The hafnium-zirconium pair (Hf_Ga–Zr_Ga) in beta-gallium oxide was studied in hybrid DFT (HSE06), where its E_bind (isolated defects minus complex) for (Hf_Ga–Zr_Ga)^2+ from Hf_Ga^+ + Zr_Ga^+ equals -0.28 eV.